Calculations on tetragonal Sc3Ru2Cd [P4/mmm] with rSCAN (remark: doubtful) yield a density of states within about 0.2 eV of the Fermi level of 0.630 states/eV per atom. With r²SCAN+SOC, we obtain for Cu3Au-type TiPt3 a density of states within about 0.2 eV of the Fermi level of 0.343 states/eV per atom. With rev-vdW-DF2, we obtain for hexagonal Ta3RuN4 [P-6m2] a density of states within about 0.2 eV of the Fermi level of 0.480 states/eV per atom. Calculations on trigonal LiRhTe2 [P-3m1] with r2SCAN meta-GGA yield a density of states within about 0.2 eV of the Fermi level of 0.214 states/eV per atom and a mean Fermi velocity of 3.159 10⁵ m/s. Calculations on monoclinic ordered W0.5Mo0.5Si [P21/m] with r²SCAN+SOC yield a density of states within about 0.2 eV of the Fermi level of 0.120 states/eV per atom. Calculations on hexagonal Dy2Ni2Te [P-6m2] with DFT (PBEsol) yield a density of states within about 0.2 eV of the Fermi level of 3.404 states/eV per atom, a spin polarisation near the Fermi level of -77.45 % and a largest spin moment on one atom of 4.612 μB. Calculations on orthorhombic La2NiZnSi2 [Pmm2] (in the unit cell of Y2NiZnSi2) with r²SCAN+rVV10 yield a density of states within about 0.2 eV of the Fermi level of 0.590 states/eV per atom. Calculations on hexagonal NbWRuC [P-6m2] with OFR2 yield a density of states within about 0.2 eV of the Fermi level of 0.565 states/eV per atom. With v2-sregTM, we obtain for tetragonal Ta3V3N4 [P4mm] a density of states within about 0.2 eV of the Fermi level of 0.441 states/eV per atom. With DFT-LDA, we obtain for 1T-VSe2 (+2% uniaxial deformation along [0001]) a density of states within about 0.2 eV of the Fermi level of 0.734 states/eV per atom, a mean Fermi velocity of 3.325 10⁵ m/s, a largest spin moment on one atom of 0.000 μB and a spin polarisation near the Fermi level of 0.19 %. With BEEF-vdW, we obtain for cubic IrCu2Al [F-43m] a density of states within about 0.2 eV of the Fermi level of 0.361 states/eV per atom, a mean Fermi velocity of 7.161 10⁵ m/s, a Drude plasma energy (mean over directions) of 6.394 eV and a resistivity times mean free path, ρλ (mean over directions) of 9.522 10⁻¹⁶ Ω m². With DFT (PBEsol), we obtain for trigonal ReFePd [P3m1] (in the unit cell of ReFeNi) a density of states within about 0.2 eV of the Fermi level of 0.890 states/eV per atom and a mean Fermi velocity of 4.118 10⁵ m/s.